HSE06 (partly with r2SCAN force constants) + T-matrix and Boltzmann transport gives the point defect Ge_Si in 3C-silicon carbide [No. 216] (electrically neutral, 1x10^20 defects/cc) (remark: the same calculation in r2SCAN missed its lab check) a mode-averaged phonon-defect scattering rate at 2 THz with only the interatomic force constants (IFCs) perturbed of 0.0014 ns⁻¹, a mode-averaged phonon-defect scattering rate at 3 THz with only the interatomic force constants (IFCs) perturbed of 0.0097 ns⁻¹, a mode-averaged phonon-defect scattering rate at 4 THz with only the interatomic force constants (IFCs) perturbed of 0.047 ns⁻¹, a mode-averaged phonon-defect scattering rate at 6 THz with only the interatomic force constants (IFCs) perturbed of 0.52 ns⁻¹, a mode-averaged phonon-defect scattering rate at 8 THz with only the interatomic force constants (IFCs) perturbed of 4.5 ns⁻¹ and a mode-averaged phonon-defect scattering rate at 12 THz with only the interatomic force constants (IFCs) perturbed of 5.6 ns⁻¹.